Ni1 Pt1 Si4 Ti2 in Pm, #6 / r2SCAN / electronic density of states near the Fermi level (within about 0.2 eV): 0.556 states/eV per atom
Ag1 Y6 Zn1 in P-6m2, #187, fixed MgY<sub>6</sub>Ag cell / RPBE / electronic density of states near the Fermi level (within about 0.2 eV): 1.341 states/eV per atom
C2 Li1 O6 V1 in R32, #155 / PBE / electronic density of states near the Fermi level (within about 0.2 eV): 0.468 states/eV per atom / spin polarization near E<sub>F</sub>: 100 % / largest local spin magnetic moment μ<sub>spin</sub>: 1.847 μB
NaCl-type tungsten mononitride / optB88-vdW / electronic density of states near the Fermi level (within about 0.2 eV): 0.673 states/eV per atom / mean carrier speed at the Fermi energy: 8.013 10⁵ m/s / energy relative to wurtzite: 405.3 meV/atom